First-principles data

crystal	symmetry	system	functional	remark	result
Y4AgSi3As2	R-3m	-	r²SCAN	-	net magnetic moment 0.00 μB/atom
barium copper silicide Ba$_3$Cu$_4$Si$_2$	#189	-	r²SCAN	-	formation energy -0.20 eV/atom
copper manganese tantalum oxide Cu$_3$Mn$_2$TaO$_6$	#12	-	r²SCAN+U+rVV10	-	volume 12.6 Å³/atom
protactinium phosphide Pa$_3$P$_4$	#220	(111) slab	r²SCAN	-	surface energy 1.42 J/m2
Mg$_7$Mn$_5$Fe$_5$Ge$_6$O$_{32}$	#2	-	r²SCAN+U	-	volume 10.7 Å³/atom
CuPS$_3$	#136	nonmagnetic calculation	r²SCAN	-	volume 21.1 Å³/atom
yttrium hafnium fluoride YHfF$_7$	#4	-	DD-r²SCANH with spin-orbit coupling	-	excess of the least direct gap over the band gap by DD-r2SCANH 0.02 eV
CuGe2As3	Cc	-	r²SCAN	-	density 5.46 g/cm³; energy above competing phases -12 meV/atom; cohesive energy 3.44 eV/atom; states at Fermi level 0.03 per eV per atom
AuMn2LaTe2O12	C2/c	-	r²SCAN+U	-	bulk modulus 116 GPa
La3NiAlS7	P63	(10-10) surface	PET-MAD	-	adsorption energy of whole CH4 by a learned potential, which relaxed the structures -0.39 eV
Fe6RhPd3	C2/m	-	r²SCAN	-	density 9.42 g/cm³; energy above competing phases 56 meV/atom; cohesive energy 4.66 eV/atom; states at Fermi level 0.47 per eV per atom
strontium bismuth oxide Sr$_2$Bi$_2$O$_5$	#62	-	G0W0 with the Bethe-Salpeter equation (from r²SCAN)	-	calculated optical gap by G0W0 and the Bethe-Salpeter equation 3.36 eV; energy of the lowest direct exciton by G0W0 and the Bethe-Salpeter equation 3.42 eV; calculated binding energy of the exciton that the optical gap counts 0.62 eV
HgBeO2	I-4m2	-	r²SCAN	-	electronic permittivity by r2SCAN 5.59
AlBi4Mn4	I4/m	-	r²SCAN	with spin-orbit coupling	energy above competing phases 105 meV/atom
low-temperature tetragonal La$_2$NiO$_4$	-	-	r²SCAN	-	formation energy -2.97 eV/atom
K$_2$Na$_2$Bi$_2$Si$_2$O$_7$(CO$_3$)$_2$	#5	-	r²SCAN+rVV10	-	mean electron effective mass 0.96 m_e
HfBe2C2	P-3m1	(0001) surface	r²SCAN	-	work function 3.57 eV
cesium magnesium zinc arsenide Cs$_{10}$Mg$_7$Zn$_3$As$_{10}$	#25	(210) slab	r²SCAN+rVV10	-	semilocal electron affinity 2.33 eV; semilocal ionisation energy 3.30 eV
magnesium chromium nitride MgCr$_3$N$_4$	#11	-	r²SCAN	-	net magnetic moment 0.00 μB/atom
NaSiO(OH)$_3$	#163	-	the RPA on parting layers (on PBEsol's orbitals, with r²SCAN+rVV10's spacing and relaxation)	-	exfoliation energy by the RPA 154.6 meV/Å²
Na$_3$V(SO$_4$)$_3$	#161	-	HSE06	-	calculated band gap 3.35 eV
HfV2C2	R-3m	-	r²SCAN	-	shear modulus 113 GPa; Young's modulus 291 GPa
HfRu8Si7	R3	-	r²SCAN	-	volume 13.6 Å³/atom
Co-Rh compound Co$_2$Rh	#12	-	r²SCAN	-	net magnetic moment 1.63 μB/atom
Pd3Cu21Ag2Au10	C2/m	-	r²SCAN	-	shear modulus 41 GPa; Young's modulus 112 GPa
RbSrBO$_3$	#198	-	r²SCAN	-	volume 19.1 Å³/atom
lanthanum niobium oxide La$_4$Nb$_6$O$_{19}$	#23	-	HSE06	-	calculated band gap 1.13 eV
scandium aluminum tungsten oxide ScAlW$_3$O$_{12}$	#198	-	r²SCAN	-	net magnetic moment 0.00 μB/atom
NaB$_{13}$C$_2$	#74	-	HSE06	-	calculated band gap 3.38 eV
Li3Ca3RhPd2	P-62m	-	BEEF-vdW	-	volume 21.2 Å³/atom
RbCuGaSb2O8	Pm	-	r²SCAN	-	calculated band gap 0.92 eV
α-ThNi$_2$P$_2$	-	-	r²SCAN	-	shear modulus 59 GPa; Young's modulus 156 GPa